We ran hybrid DFT (HSE06) on the Se_O defect in beta-gallia (charge +1, spin 1/2, on the O site with 3 Ga at a mean 1.91 Å, about C1 symmetry, nucleus: Ga with 5 O at 1.92 to 2.14 Å and 1 Se at 2.40 Å, 2.4 Å from the atom with the most spin) (remark: this charge is never the stable one; the isotropic part lacks core polarization) and found that its ⁶⁹Ga principal hyperfine coupling constant (smallest in magnitude) is -39.0 MHz, its ⁶⁹Ga A-tensor eigenvalue of intermediate magnitude is -40.2 MHz and its largest-magnitude principal value of the ⁶⁹Ga hyperfine tensor is -41.1 MHz.